low quartz (silica), vacancy on the oxygen sublattice paired with a magnesium atom occupying a silicon lattice site (VO–MgSi), charge -1, spin 1/2, about C1 symmetry, nucleus: O with 1 Si at 1.55 Å and 1 Mg at 1.82 Å, 4.28 Å from the atom with the most spin by r2SCAN on HSE06 geometries => ¹⁷O quadrupole coupling constant -2.21 MHz, N↑ − N↓ in the atom's Voronoi cell 0.009 electrons
baddeleyite-type hafnium oxide, phosphorus atom occupying a hafnium lattice site (PHf), charge 0, spin 1/2, about C1 symmetry, nucleus: O with 1 P at 1.57 Å and 2 Hf at 2.22 to 2.26 Å, 1.57 Å from the atom with the most spin by r2SCAN on HSE06 geometries (remark: this charge is never the stable one) => ¹⁷O quadrupole coupling constant -5.55 MHz, N↑ − N↓ in the atom's Voronoi cell 0.088 electrons